DFT results

crystal  system  method  remark  result
an O vacancy with added H and F near the interface of amorphous SiO2 on amorphous InGaZnO4  1.2 Å into the amorphous InGaZnO4 from interface 2  r2SCAN meta-GGA  one site in one model; one charge is only metastable; the glass itself may hold the carrier; the same calculation in HSE06 missed its lab check  thermodynamic transition level ε(+2/+1) relative to the valence band maximum of amorphous InGaZnO4 2.27 eV; thermodynamic transition level ε(+2/0) relative to the valence band maximum of amorphous InGaZnO4 1.85 eV
C on O's site with added H near the interface of amorphous Al2O3 on amorphous InGaZnO4  0.1 Å into the amorphous InGaZnO4 from interface 2  HISS  one site in one model; one charge is only metastable; the defect moves or rebonds away from this site; an unsure charge correction; its depth differs with its charge; the same calculation in HSE06 missed its lab check  thermodynamic transition level ε(+3/+2) relative to the valence band maximum of amorphous InGaZnO4 4.75 eV
Zn on Hf's site near the interface of amorphous HfO2 on amorphous InGaZnO4  2.6 Å into the amorphous HfO2 from interface 2, at a site bonded to 6 O  TASK  one site in one model; the glass itself may hold the carrier; includes a wider rearrangement of the stack; involves a charge at which the stack's own anions bond to each other; not converged with the cell's size; the same calculation in HSE06 missed its lab check  thermodynamic transition level ε(+1/-2) relative to the valence band maximum of amorphous InGaZnO4 0.81 eV